{"formula": "Cm(SO4)Cl", "sg": "No. 14", "xc": "r2SCAN", "heat of formation [eV/atom]": -2.3}
{"formula": "Ti2At3Cl3", "sg": "No. 189", "xc": "r2SCAN+rVV10", "heat of formation [eV/atom]": -1.3}